DFT results

Crystal  Case  Functional  Remark  Result
amorphous ternary oxide containing indium and gallium in a mole ratio of 3 to 1  O atom (bonded to 3 In at 2.05 to 2.18 Å), defect-free, quenched sample 1  LAK on r²SCAN geometries  such values missed their lab check; a learned potential made the glass  quadrupole coupling C_Q of ¹⁷O 5.52 MHz
amorphous multicomponent oxide with In, Ga and Zn cations in a mole ratio of 5:1:3  O atom (bonded to 3 In and 1 Zn at 2.02 to 2.20 Å), defect-free, quenched sample 3  DFT (r2SCAN)  such values missed their lab check; a learned potential made the glass  quadrupole coupling C_Q of ¹⁷O 2.82 MHz; field-gradient asymmetry η 0.26
amorphous multicomponent oxide with In, Ga and Zn cations in a mole ratio of 1:3:2  O atom (bonded to 1 Ga and 2 Zn at 1.79 to 1.97 Å), defect-free, quenched sample 7  HSE06 on r²SCAN geometries  such values missed their lab check; a learned potential made the glass  quadrupole coupling C_Q of ¹⁷O 5.48 MHz
amorphous In-Ga-Zn oxide (In:Ga:Zn = 1:1:4)  O atom (bonded to 3 In and 1 Zn; 3.87 Å from the defect) at interstitial H (charge -1; as H on metal; nearest metals In at 1.8 Å, Ga at 2.4 Å, Zn at 2.6 Å, Zn at 2.7 Å and Ga at 3.3 Å)  HSE06 on r²SCAN geometries  such values missed their lab check; a learned potential made the glass; usually not the lowest form at this charge  quadrupole coupling C_Q of ¹⁷O 2.40 MHz